Calculated properties

Formula & System & Method & Remark & Result \\
\hline
gas-phase reaction CH3NHCH2CH2N(CH3)CH3 → CH3NHCHCH2 + HN(CH3)2 & - & PBE0-D3(BJ) & not checked against measurements & enthalpy change for the reaction at 298 K 49.5 kJ mol⁻¹; entropy change of the reaction at 298 K and 1 bar 179 J/(mol K) \\
gas-phase reaction between NbF5 and atomic H yielding NbF4 and HF by abstraction & - & r²SCAN-D4//ωB97X-D3(BJ) & the same calculation in ωB97M-V missed its lab check on transition metals' reaction enthalpies & molar reaction enthalpy ΔrH at T = 298 K -14.9 kJ mol⁻¹ \\
the gas-phase reaction TiCpH(OMe)2 → TiCp(OMe) + MeOH & - & ωB97M(2)//PBE0-D3(BJ) & not checked against measurements & ΔH(298 K) of reaction 241.2 kJ mol⁻¹ \\
gas-phase reaction Al(N(CH3)2)I2 → AlI2 + N(CH3)2 & - & CCSD(T)//PBE0-D3(BJ) & not checked against measurements & enthalpy change for the reaction at 298 K 383.1 kJ mol⁻¹ \\
the gas-phase abstraction MoO2Br2 + SiCl3 → MoO2Br + SiBrCl3 & - & PBE0-D3(BJ)//ωB97X-D3(BJ) & the same calculation in ωB97M-V missed its lab check on transition metals' reaction enthalpies & molar reaction enthalpy ΔrH at T = 298 K -23.5 kJ mol⁻¹ \\
the gas-phase abstraction MoO2Cl2 + SiCl3 → MoO2Cl + SiCl4 & - & ωB97M-V//ωB97X-D3(BJ) & this method missed its lab check on transition metals' reaction enthalpies & molar reaction enthalpy ΔrH at T = 298 K -64.5 kJ mol⁻¹; free enthalpy of reaction ΔrG at 100 °C and 1 bar -62.6 kJ mol⁻¹; free enthalpy of reaction ΔrG at 200 °C and 1 bar -62.0 kJ mol⁻¹; free enthalpy of reaction ΔrG at 300 °C and 1 bar -61.4 kJ mol⁻¹; free enthalpy of reaction ΔrG at 400 °C and 1 bar -60.7 kJ mol⁻¹ \\
gas-phase reaction cyclo[C(CH3)CH2CH2CH2CH2CH] → cyclo[C(CH3)CHCH2CH2CH2CH] + H & - & optB88-vdW//PBE0-D3(BJ) & not checked against measurements & enthalpy change for the reaction at 298 K 342.5 kJ mol⁻¹ \\
ligand redistribution MoO2Br2(g) + Zn(C2H5)2(g) → MoO2(C2H5)Br(g) + Zn(C2H5)Br(g) & - & PW6B95-D3(BJ)//ωB97X-D3(BJ) & not checked against measurements & molar reaction enthalpy ΔrH at T = 298 K -61.6 kJ mol⁻¹ \\
the gas-phase reaction RuOF4 → RuOF3 + F & - & CCSD(T)//PBE0-D3(BJ) & not checked against measurements & enthalpy change for the reaction at 298 K 286.3 kJ mol⁻¹ \\
the gas-phase reaction Ru(EtCp)(dmpd) + Si(NH2)4 → Ru(NHSi(NH2)3)(EtCp) + Hdmpd & second reactant: a molecular model of an amino group; surface modeled: silicon nitride; Hdmpd: 2,4-dimethyl-1,3-pentadiene, dmpd: 2,4-dimethylpentadienyl & ωB97M-V//ωB97X-D3(BJ) & not checked against measurements; the new group bends back onto the metal, which a surface may not allow & molar reaction enthalpy ΔrH at T = 298 K 122.5 kJ mol⁻¹; free enthalpy of reaction ΔrG at 100 °C and 1 bar 101.5 kJ mol⁻¹; free enthalpy of reaction ΔrG at 200 °C and 1 bar 97.1 kJ mol⁻¹; free enthalpy of reaction ΔrG at 300 °C and 1 bar 93.0 kJ mol⁻¹; free enthalpy of reaction ΔrG at 400 °C and 1 bar 89.1 kJ mol⁻¹ \\
gas-phase reaction InMe2(StBu) → InMe2(SH) + Me2C=CH2 & - & ωB97M-V//PBE0-D3(BJ) & not checked against measurements & ΔH(298 K) of reaction 64.8 kJ mol⁻¹; free energy change ΔG for the reaction at 298 K, 1 bar 9 kJ mol⁻¹; free energy change ΔG for the reaction at 500 K, 1 bar -31 kJ mol⁻¹; free energy change ΔG for the reaction at 700 K, 1 bar -70 kJ mol⁻¹ \\
the gas-phase reaction MoOF3 → MoOF2 + F & - & CCSD(T)//PBE0-D3(BJ) & - & enthalpy change for the reaction at 298 K 440.4 kJ mol⁻¹ \\
gas-phase abstraction Ir(EtCp)(cod) + OH → Ir(cyclo[C(CH2CH2)CHCHCHCH])(cod) + H2O & cod: 1,5-cyclooctadiene & ωB97M-V//ωB97X-D3(BJ) & this method missed its lab check on transition metals' reaction enthalpies & molar reaction enthalpy ΔrH at T = 298 K -66.2 kJ mol⁻¹; free enthalpy of reaction ΔrG at 100 °C and 1 bar -71.2 kJ mol⁻¹; free enthalpy of reaction ΔrG at 200 °C and 1 bar -72.9 kJ mol⁻¹; free enthalpy of reaction ΔrG at 300 °C and 1 bar -74.6 kJ mol⁻¹; free enthalpy of reaction ΔrG at 400 °C and 1 bar -76.4 kJ mol⁻¹ \\
gas-phase reaction Al(C2H5)Cl2 → AlHCl2 + C2H4 & - & ωB97M(2)//PBE0-D3(BJ) & the same calculation in ωB97M-V missed its lab check & enthalpy change for the reaction at 298 K 130.0 kJ mol⁻¹ \\
gas-phase reaction Ni(tmeda)Cl2 → Ni(CH3N(CH2)CH2CH2N(CH3)CH3)Cl + HCl & tmeda: tetramethylethylenediamine & RPBE//PBE0-D3(BJ) & not checked against measurements; a ground state's spin is unsure & enthalpy change for the reaction at 298 K 163.8 kJ mol⁻¹ \\
ligand redistribution SnCl2(g) + Si2H6(g) → SnHCl(g) + SiH3SiH2Cl(g) & - & PBE0-D3(BJ)//ωB97X-D3(BJ) & not checked against measurements & molar reaction enthalpy ΔrH at T = 298 K 64.5 kJ mol⁻¹ \\